Calculated properties

Within r2SCAN meta-GGA, AlGa₃Mg₂O₈ [R3m, #160] (-0.75% biaxial strain in the (0001) plane) is found to have a lattice parameter a of 5.800 Å, a c lattice constant of 14.34 Å, a D_calc of 4.922 g cm⁻³, an average distance from each atom to its closest neighbor of 1.895 Å, a shortest O nearest-neighbour distance of 1.817 Å and a distance from oxygen to the furthest atom in its first coordination sphere of 2.069 Å.
PbZn3Se3Te [Pmm2] was studied in DFT-LDA, where its formation energy equals -0.44 eV per atom.